Crystal & Symmetry & System & Theory & Lowest ω$_{opt}$(Γ) (< 0 if imaginary) [cm⁻¹] \\
\hline
molybdenum ditelluride & - & two-dimensional structure, +0.5% biaxial strain in its plane & MACE-MPA-0 (machine-learned potential) & 110.0 \\
rock-salt titanium nitride & - & +0.75% uniaxial strain along [110] & PET-OMAD-S (machine-learned potential) & 528.4 \\
PtNiCo$_{3}$ & P3m1, No. 156 & - & SevenNet-0 (machine-learned potential) & 82.53 \\
Sc$_{2}$AlN$_{3}$ & R3, No. 146 & - & DFT (r2SCAN) & 171.8 \\
BaPbBr$_{6}$ & R$\bar{3}$m, No. 166 & - & DFT-PBEsol & -26.96 \\
SrCaGaNbO$_{6}$ & I$\bar{4}$, No. 82 & - & MACE-MPA-0 (machine-learned potential) & -98.44 \\
Cd$_{2}$SSe & P3m1, No. 156 & +1% uniaxial strain along [0001] & DFT (LDA) & 39.48 \\
Sm2TiAlO6 & R-3 & - & SevenNet-0 (machine-learned potential) & 41.58 \\